Simulation summary

Compound & Space group & Case & Theory & Remark & Result \\
\hline
V3C2 & R-3c & neutral C vacancy, 40-atom cell, V-rich & mBEEF & doubtful: it includes the strain energy of another functional's geometry & formation energy -0.04 eV \\
monoclinic Li$_2$MoOF$_5$ & #8 & neutral Cu interstitial defect, 27-atom cell & HSE06 & - & theoretical gap between filled and empty levels 0.880 eV; net spin moment of the cell 4 μB; largest spin moment on one atom 1.107 μB \\
tetragonal RbMnP & #129 & (100)-oriented surface, 13.4 Å film & LDA & - & density of states within about 0.2 eV of the Fermi level 0.761 states/eV per atom; spin polarisation near the Fermi level -34.22 %; largest spin moment on one atom 2.696 μB \\
hexagonal CaNi$_2$Zn$_3$ & #191 & Sn substitutional on Zn (site 1 of 2), 5.56% Sn & HSE06 & - & density of states within about 0.4 eV of the Fermi level 0.360 states/eV per atom \\
tetragonal LaPdGeN & #129 & (100)-oriented surface, 5.9 Å film & r²SCAN+SOC & - & surface energy 1.18 J/m² \\
rhombohedral Pt$_7$Ag$_6$ & #166 & neutral Ag vacancy defect (16-fold site), 52-atom cell, Ag-rich & r²SCAN+SOC & doubtful: it includes the strain energy of another functional's geometry & formation energy 0.95 eV \\
Y3RuAu2 & P4/mmm & - & PBEsol & - & lowest optical phonon at the zone centre (negative if imaginary) 49.76 cm⁻¹ \\
monoclinic ZrPtSi$_2$ & #11 & neutral Pt vacancy defect, 32-atom cell & r²SCAN+D3(BJ)-ATM+SOC & - & density of states within about 0.4 eV of the Fermi level 0.275 states/eV per atom \\
tetragonal YbBi$_2$O$_4$Br & #123 & neutral O vacancy defect, 32-atom cell, from the pure elements & SevenNet-l3i5 (machine-learned potential) & doubtful: the result may have an error that comes from the set-up or the analysis & formation energy -0.91 eV \\
TiNiGe & P4/nmm & Ta substituting for Ti, 1 in 8 & r²SCAN+rVV10 & - & density of states within about 0.4 eV of the Fermi level 0.543 states/eV per atom \\
ScSbSe$_2$Te & - & neutral Te-on-Sb antisite (site 3 of 3) in a sheet, 30-atom cell, from the pure elements & r2SCAN & - & formation energy 1.34 eV \\
monoclinic In$_3$SbS$_6$ & #11 & - & r²SCAN+SOC & doubtful: it includes the strain energy of another functional's geometry & formation energy -0.64 eV per atom \\